{"formula": "gas-phase dissociation Sn(SiMe3)Cl3 → SnCl3 + SiMe3", "xc": "PBE0-D3(BJ)//ωB97X-D3(BJ)", "remark": "not checked against measurements", "bond dissociation energy (BDE) at 0 K [eV]": 3.05}
{"formula": "gas-phase bond fission of YF2 yielding YF + F", "xc": "CCSD(T)//ωB97X-D3(BJ)", "remark": "not checked against measurements", "bond dissociation energy (BDE) at 0 K [eV]": 6.18}
{"formula": "the gas-phase dissociation MnCp(OH) → Mn(OH) + Cp", "xc": "B2GP-PLYP-D3(BJ)//ωB97X-D3(BJ)", "remark": "not checked against measurements", "bond dissociation energy (BDE) at 0 K [eV]": 3.30}
{"formula": "removal of OAc from gaseous Pd(OAc)2 to leave Pd(OAc)", "xc": "r²SCAN-D4//ωB97X-D3(BJ)", "remark": "not checked against measurements", "bond dissociation energy (BDE) at 0 K [eV]": 3.54}
{"formula": "gas-phase dissociation EtCpH → C5H5 (SMILES [C]1=CC=CC1) + C2H5", "case": "parent molecule: 1-ethylcyclopentadiene", "xc": "CCSD(T)//ωB97X-D3(BJ)", "remark": "not checked against measurements", "bond dissociation energy (BDE) at 0 K [eV]": 4.53}
{"formula": "the gas-phase dissociation SiH2(vinyl) → SiH(vinyl) + H", "xc": "ωB97M-V//ωB97X-D3(BJ)", "remark": "not checked against measurements", "bond dissociation energy (BDE) at 0 K [eV]": 2.70}
{"formula": "gas-phase dissociation RhCp(PF3) → Rh(PF3) + Cp", "xc": "B2GP-PLYP-D3(BJ)//ωB97X-D3(BJ)", "remark": "not checked against measurements; a ground state's spin is unsure", "bond dissociation energy (BDE) at 0 K [eV]": 3.14}
{"formula": "the gas-phase dissociation WF5(OEt) → WF5 + OEt", "xc": "r²SCAN-D4//ωB97X-D3(BJ)", "remark": "not checked against measurements; a structure keeps a stray imaginary mode", "bond dissociation energy (BDE) at 0 K [eV]": 4.08}
{"formula": "gas-phase bond fission of WClBr2 yielding WBr2 + Cl", "xc": "PBE0-D3(BJ)//ωB97X-D3(BJ)", "remark": "not checked against measurements", "bond dissociation energy (BDE) at 0 K [eV]": 4.42}
{"formula": "gas-phase dissociation c-C3F6 → C3F5 (SMILES F[C]1C(F)(F)C1(F)F) + F", "case": "parent molecule: hexafluorocyclopropane", "xc": "ωB97M-V//ωB97X-D3(BJ)", "remark": "not checked against measurements", "bond dissociation energy (BDE) at 0 K [eV]": 5.01}
{"formula": "the gas-phase dissociation BCl2(NCO) → BCl2 + NCO", "xc": "CCSD(T)//ωB97X-D3(BJ)", "remark": "not checked against measurements", "bond dissociation energy (BDE) at 0 K [eV]": 5.67}
{"formula": "the gas-phase dissociation SnCl2(SMe2) → SnCl(SMe2) + Cl", "xc": "ωB97M-V//ωB97X-D3(BJ)", "remark": "not checked against measurements", "bond dissociation energy (BDE) at 0 K [eV]": 4.06}
{"formula": "gas-phase dissociation ZnMe(CH2Ph) → ZnMe + CH2Ph", "xc": "ωB97M-V//ωB97X-D3(BJ)", "remark": "not checked against measurements", "bond dissociation energy (BDE) at 0 K [eV]": 2.63}
{"formula": "gas-phase dissociation Ru(allyl)Br(CO)2 → Ru(allyl)Br(CO) + CO", "xc": "ωB97M-V//ωB97X-D3(BJ)", "remark": "not checked against measurements", "bond dissociation energy (BDE) at 0 K [eV]": 1.13}
{"formula": "gas-phase bond fission of RuClBr yielding RuCl + Br", "xc": "ωB97M-V//ωB97X-D3(BJ)", "remark": "not checked against measurements; includes a large, rough spin-orbit shift", "bond dissociation energy (BDE) at 0 K [eV]": 3.17}
{"formula": "gas-phase bond fission of Hf(SiCl3)Cl3 yielding Hf(SiCl3)Cl2 + Cl", "xc": "B2GP-PLYP-D3(BJ)//ωB97X-D3(BJ)", "remark": "not checked against measurements", "bond dissociation energy (BDE) at 0 K [eV]": 5.49}